| compound | space group | system | method | remark | result |
|---|---|---|---|---|---|
| hexagonal GaN | P6_3mc, No. 186 | substitutional Ca on the Ga site at a pure-edge threading dislocation (b = a), Burgers vector 1/3⟨11-20⟩, line along [0001], glide plane (1-100), core structure: 5/7 ring, one defect per 10.4 Å of line | r²SCAN | this method missed its lab check in Si | defect–dislocation binding energy (>0 attractive), Fermi level 51% up the band gap, core charge 0, bulk charge -1 2.09 eV; defect–dislocation interaction energy at defect charge q = 0, with attraction counted as positive 3.15 eV; defect–dislocation interaction energy at defect charge q = -1, with attraction counted as positive 2.03 eV |
| zinc-blende InP | - | Sc incorporated on the In sublattice, charge 0, atom: P with 1 Sc at 2.55 Å and 3 In at 2.56 Å, 2.5 Å from the defect | r2SCAN ΔSCF | such values missed their lab check, which had only other elements; one k-point can split like atoms by about 0.3 eV | change in phosphorus 2p binding energy from its perfect-crystal value -0.25 eV; initial-state component of the phosphorus 2p XPS chemical shift, referenced to the defect-free host -0.35 eV; final-state term of the P 2p CLS (referenced to the defect-free bulk) 0.10 eV |
| polar orthorhombic Hf0.5Zr0.5O2 (space group 29) with a cation-site Ce fraction of 12.5% | - | +2% biaxially strained (111) film, disorder represented by a single Hf14Zr14Ce4O64 SQS, concerted polarization flip, polar and spacer layers exchanging roles | r2SCAN+rVV10 | - | mean distance moved by the anions relative to the cations 0.496 Å; anion effective charge Z_eff averaged over its displacement -1.93 e |
| fragmentation Ta(CH3O)5(NH2)(a) → Ta(CH3O)4(NH2)(a) + CH3O(a) on (10-11)-oriented ε-TaN with nitrogen termination | - | - | optB88-vdW//rev-vdW-DF2 | the same calculation in rev-vdW-DF2 missed its lab check; an earlier saddle may be higher; no saddle was found on the path | energy barrier of the proposed pathway from the adsorbed reactant 0.05 eV |
| reaction SiH3Cl* → SiH2Cl* + H* on Si-terminated PtSi(011) (axes b < a < c) precovered with 15.8 Si per nm² | - | supercell area of 1.58 nm² | r2SCAN+rVV10//rev-vdW-DF2 | not checked against measurements; the surface itself rearranges; the layer rearranges into a lower form than its reference; an adsorbed state may be short-lived; the search may have missed a lower arrangement of the layer | surface reaction energy ΔE, each adsorbate in its own cell -1.17 eV |
| 2H-AlN | - | pair made of Zr incorporated on the Al sublattice and B incorporated on the Al sublattice, charge -1, spin 1, about Cs symmetry, nucleus: Al with 4 N at 1.90 to 1.91 Å, 2.97 Å from the atom with the most spin, mean of 2 alike | HSE06 | sensitive to the k-mesh | quadrupole coupling constant CQ(²⁷Al) 3.93 MHz; EFG asymmetry parameter η 0.68; Voronoi spin population of the atom 0.112 electrons; site-projected net spin of s character (PAW sphere) 0.003 electrons; p-orbital spin population in the atom's PAW sphere 0.013 electrons; d-orbital spin population in the atom's PAW sphere 0.011 electrons |
| zinc-blende ZnSe | F-43m, No. 216 | pair made of N incorporated on the Se sublattice and Li incorporated on the Zn sublattice, lowest-energy configuration for each charge state | HSE06 | the pair may not be bound; not checked against measurements | CTL (-1/-2) referenced to the valence band edge, cell volume changed hydrostatically by -1.5% 1.010 eV; CTL (-1/-2) referenced to the valence band edge, cell volume changed hydrostatically by +1.5% 1.086 eV; charge transition level ε(-1/-2) relative to the VBM at -2% biaxial strain in the (001) plane, most favorable defect orientation 0.953 eV; charge transition level ε(-1/-2) relative to the VBM at +2% biaxial strain in the (001) plane, most favorable defect orientation 0.996 eV; Fermi level above EV at which the stable charge state changes between -1 and -2, for the lowest-energy defect orientation at -1% strain under uniaxial stress along [110] 0.992 eV; Fermi level above EV at which the stable charge state changes between -1 and -2, for the lowest-energy defect orientation at +1% strain under uniaxial stress along [110] 1.035 eV |
| amorphous oxide of In and Ga in the atomic ratio 1:2 | - | Ga atom (bonded to 4 O at 1.80 to 1.94 Å) (the lower in coupling of 2 such), melt-quench model no. 3, without defects | LAK on r2SCAN geometries | such values missed their lab check; a learned potential made the glass | ⁷¹Ga quadrupolar coupling constant C_Q 22.2 MHz |
| a-InGaZnO (In:Ga:Zn = 4:1:1) | - | O atom (bonded to 3 In at 2.08 to 2.12 Å), melt-quench model no. 7, without defects | r2SCAN with semicore states | such values missed their lab check; a learned potential made the glass | oxygen-17 quadrupolar coupling C_Q 5.61 MHz |
| one Pd atom filling a single Al vacancy 4.1 Å beneath the Al/Co-terminated (110) facet of CoAl | - | - | rev-vdW-DF2 | this method missed its lab check on pure metals | substitutional energy of Pd at the Al site (μ_Pd and μ_Al from the pure solids) 2.09 eV |
| x = 1.75 composition of a-SiOₓ modeled by Si40O70 | - | reaction Si-Si + H2 → Si-H + H-Si of one molecule with one Si-Si bond, at one 2.33 Å bond picked for a low transition state and as typical, with the attacked Si bonded to 3 O and 1 Si, and the leaving Si to 2 O and 2 Si at angles of 103°, 113° and 114° to the bond, in the product | r2SCAN+rVV10 | the glass is a bond-switching model | Bader charge on the attacked Si atom 3.12 e; net Bader charge on the departing Si 2.49 e; Bader charge of the molecule-derived attacking H -0.69 e; AIM charge on the hydrogen atom being transferred -0.66 e |
| zinc-blende AlSb | - | O incorporated on the Sb sublattice, defect charge +1, O in a relaxed off-site position, scattering by free carriers excluded, 1e20 defects per cm³ | PBEsol (partly with r2SCAN force constants) + T-matrix and Boltzmann transport | the same calculation in r2SCAN missed its lab check on dopants that give free carriers; the defect's scattering is probably a little low | avg. phonon-defect scattering rate (ΔIFC only, f = 0.5 THz) 0.73 ns⁻¹; avg. phonon-defect scattering rate (ΔIFC only, f = 1 THz) 57 ns⁻¹; avg. phonon-defect scattering rate (ΔIFC only, f = 1.5 THz) 98 ns⁻¹; avg. phonon-defect scattering rate (ΔIFC only, f = 2 THz) 110 ns⁻¹; avg. phonon-defect scattering rate (ΔIFC only, f = 3 THz) 160 ns⁻¹ |
| reactant complex of the gas-phase ligand exchange TaCp(CO)4 + AlH3 → TaH(CO)4 + AlH2Cp | - | 2S+1 = 1 | PBE0-D3(BJ)//ωB97X-D3(BJ) | not checked against measurements | enthalpy relative to the separated reactants at 298 K -41.1 kJ mol⁻¹ |
| monoclinic HfO2(-111) bearing 2.3 terminal OH and 2.3 bridging OH per nm² (hydroxylated) | - | reaction OH* + MeOH → OMe* + H2O (surface group's replacement), cell area 1.31 nm² | RPBE//r2SCAN+rVV10 | not checked against measurements | energy of adsorption of the unreacted species (exothermic taken as negative) -0.56 eV; reaction energy from separated reactants to separated products 0.26 eV; ΔE (separated reactants → adsorbed products, before desorption) -0.10 eV; ΔE_des (gaseous product) 0.37 eV |
| tetragonal GeO2 | - | Pd incorporated on the Ge sublattice, charge -1, spin 1/2, about C2h symmetry, nucleus: Pd with 6 O at 1.97 to 2.08 Å, part of the defect and with the most spin | DD-PBE0 on HSE06 geometries | - | Voronoi spin population of the atom 0.665 electrons |
| surface site with coordination number 5 on α-AlF3(01-12) | - | ligand transfer F* + SiCl2(CH3)2 → Cl* + SiFCl(CH3)2, which hands Cl to a top Al atom (originally bonded to 5 F), 1.92 nm² supercell | rev-vdW-DF2//r2SCAN+rVV10 | not checked against measurements; the ligand ends on another atom | energy of the separated products relative to the most strongly bound state found 1.36 eV |
| the fourth intermediate in the aqueous cleavage of the Si-N bond of Si(NH2)F2-NHSiH3 (a cluster model of silicon nitride) by water (helped by NH3) | - | 3 further explicit waters, etchant at 1 mol/L, associative path; at this point: adduct | ωB97M-V/SMD//B3LYP-D4 | - | Wiberg index of the scissile Si–N bond to the leaving group 0.60; IAO charge on the central Si atom 1.85 e; q_IAO(leaving N) -1.15 e |
| bare 4H-SiC(11-20) | - | Hf atom (bonded to 4 N, and to C of the surface) of intact adsorbed Hf(NMe2)4, coverage 0.93 per nm² | r2SCAN ΔSCF on r2SCAN+rVV10 geometries | not checked against measurements; partly dissociated, with a bond stretched by over 18%; less sure, as electrons probably drifted into a level that the hole pulls down; less sure for a transition metal in a compound | ΔBE(Hf 4f7/2) vs. Hf bound to 4 N in Hf(NMe2)4(g) 2.10 eV; ΔBE_FS of Hf 4f7/2 relative to Hf bonded to 4 N in gaseous Hf(NMe2)4 -1.72 eV |
| amorphous In-Ga-Zn oxide (In:Ga:Zn = 1:2:1) | - | O atom (bonded to 1 In and 2 Ga; 3.37 Å from the defect) at interstitial H (charge -1; as H on metal; nearest metals Zn at 1.6 Å, Ga at 1.8 Å, Ga at 2.6 Å, Ga at 3.2 Å and In at 3.2 Å) | r²SCAN | not checked against measurements; a learned potential made the glass; usually not the lowest form at this charge; includes a lasting rearrangement of the glass; without the cell's charged background, about 0.2 eV higher per unit of positive charge; with the core hole its sign may differ | O 1s XPS binding energy shift (initial-state approximation) referenced to the mean of all O sites in the defect-free film -0.09 eV; O 1s binding energy shift without final-state effects, relative to the same atom in the absence of the defect -0.06 eV |
| a Si vacancy with added H near the interface of HfO2/SiO2 on Si0.75Ge0.25(001) strained to Si | - | 3.1 Å into the Si0.75Ge0.25 from interface 1, the upper (001) face of Si0.75Ge0.25 against SiO2 | HISS | one site in one model; the defect moves or rebonds away from this site; not checked against measurements | binding energy of H relative to a free H atom (positive if bound), charge state -2 before and after binding 2.57 eV |
| C dangling bond on a top-layer C_Si antisite back-bonded to three C atoms near the polar-face SiO2/4H-SiC interface (model 4) | - | 0.9 Å into the 4H-SiC from interface 1, the Si face, (0001), of 4H-SiC against SiO2, total charge -1, reaction: C-H → bare C + H in a nearby bond | r²SCAN | one path at one site in one model; the bonds that change differ from those named; the products have a lower arrangement; only H's modes are counted, with one too many at the saddle; the same calculation in HSE06 missed its lab check | ΔE_ZPE‡ (forward, H) -0.053 eV; zero-point energy of the transition state minus that of the reactant state, with deuterium -0.038 eV; zero-point correction to the reverse barrier with hydrogen -0.035 eV; ZPE correction to the reverse activation energy (D) -0.025 eV; reaction ZPE change, products minus reactants, with ¹H -0.018 eV; ZPE correction to the reaction energy (D) -0.013 eV |
| α-Al2O3 | R-3c | Ca on Al's site next to Zn on Al's site, in its lowest form at each charge | HSE06 | the pair may not be bound; its two charges lie on unlike sites or axes; not checked against measurements | (-/2-) level relative to the valence band maximum 1.93 eV; pressure coefficient of ε(-1/-2) − EV 15 meV/GPa; pressure coefficient of the energy separation from the (-1/-2) level up to the CBM 36 meV/GPa |
| clean (111) surface of Pt | - | reaction Me* + H* → CH4 (ligand's removal by adsorbed hydrogen; following CH4 → Me* + H*), 1.07 nm² supercell | r2SCAN+rVV10 | its electronic state is in doubt | Bader charge of reacting C (TS) -0.14 e; Bader charge of reacting H (TS) 0.11 e |
| diamond cubic Si | Fd-3m | Bi on Si's site next to N on Si's site, in its lowest form at each charge | DD-r2SCAN | - | V_rel (q = 0) -8.4 Å³; formation energy sensitivity to equibiaxial tensile strain in the (001) plane for the defect with charge 0, ∂E_form/∂ε 66 meV/%; dE_f/dε for uniaxial stress ∥ [110] (ε > 0 in tension, q = 0, min. over orientations) -45 meV/%; strain sensitivity of the defect formation energy under [110] uniaxial tensile stress, signed maximum over orientations (q = 0) 106 meV/% |